At the HISS level, a gallium vacancy near the interface of Al₂O₃ with the As-terminated (001) surface of In₀.₅Ga₀.₅As (2.4 Å toward the In₀.₅Ga₀.₅As interior from interface 2, at the lower, As-terminated (001) face of In₀.₅Ga₀.₅As against Al₂O₃, 4 As neighbour shell) (remark: one site in one model; one charge is only metastable; not converged with the cell's size; the same calculation in HSE06 missed its lab check) shows a thermodynamic charge transition level ε(-2/-3) referenced to the In₀.₅Ga₀.₅As valence band maximum of 0.99 eV.